Computed values

crystal  symmetry  measured  functional  remark  formation energy [eV/atom]
LaSb  P6_3/mmc  LaSb (NaCl type, Fm-3m): formation enthalpy = -70.8 kcal/mol  vdW-DF  doubtful: it includes the strain energy of another functional's geometry  -1.04
InGaMgO4  R3m  -  r2SCAN  -  -2.25